First-principles data

Task: estimate the r²SCAN result for C2 Ni1 U1 in P4/nmm.
Answer: D_calc 11.85 g/cm^3, E_compound − E_competing phases 20 meV per atom, cohesive energy per atom 6.54 eV atom⁻¹ and density of states at the Fermi level 0.28 per eV per atom

Task: estimate the r²SCAN result for As1 Bi4 Si23 W12 in P4/nmm.
Answer: D_calc 10.02 g/cm^3, E_compound − E_competing phases 24 meV per atom, cohesive energy per atom 5.62 eV atom⁻¹ and density of states at the Fermi level 0.17 per eV per atom

Task: estimate the r²SCAN result for Heusler Ru2TaGa in Fm-3m.
Answer: D_calc 12.93 g/cm^3, E_compound − E_competing phases -170 meV per atom and cohesive energy per atom 6.50 eV atom⁻¹

Q: What does r²SCAN give for Al1 Ba1 La1 O6 Si1 in F-43m?
A: The D_calc is 6.51 g/cm^3, the E_compound − E_competing phases is 200 meV per atom and the cohesive energy per atom is 6.36 eV atom⁻¹.

Q: What does vdW-DF-cx give for H1 Na1 S1 in P4/nmm?
A: The D_calc is 1.55 g/cm^3 and the E_compound − E_competing phases is 44 meV per atom.
Measurements on H1 Na1 S1 (R-3m) find a density of 1.79 g/cm³ (298 K).

Task: estimate the r²SCAN result for Os1 Si7 in R-3.
Answer: D_calc 4.98 g/cm^3, E_compound − E_competing phases 204 meV per atom and cohesive energy per atom 5.08 eV atom⁻¹

Q: What does r²SCAN+rVV10 give for Bi1 Hg1 Na1 Sr1 in P42/mmc?
A: The D_calc is 7.14 g/cm^3, the E_compound − E_competing phases is 20 meV per atom and the cohesive energy per atom is 2.28 eV atom⁻¹.

Task: estimate the r²SCAN result for Cd1 Te2 in Pa-3.
Answer: D_calc 6.48 g/cm^3, E_compound − E_competing phases 66 meV per atom and cohesive energy per atom 2.18 eV atom⁻¹